Compound; Functional; Remark; kex per path, adatom ↔ surface atom (T = 25 °C) [s⁻¹]; kex per path, adatom ↔ surface atom (T = 100 °C) [s⁻¹]; kex per path, adatom ↔ surface atom (T = 250 °C) [s⁻¹]; kex per path, adatom ↔ surface atom (T = 400 °C) [s⁻¹]
individual Cr atom on the (100) surface of W; transition-state theory on r2SCAN+rVV10; "this method missed its lab check on barriers; functionals disagree on its spin; the slab's magnetism may be an artefact; the prefactor is assumed, and may be tenfold off"; 1e-16; 5.9e-11; 0.00022; 0.97
a single W adatom on Cu(111) with Sb in a quarter of its top layer; transition-state theory on PBEsol with r2SCAN+rVV10's prefactor; "not checked against measurements; the adatom is metastable, as it's lower once it enters or rearranges the surface; functionals disagree on its spin; the added element's arrangement is assumed; the prefactor is assumed, and may be tenfold off"; 0.056; 34; 50000; 2.9e+06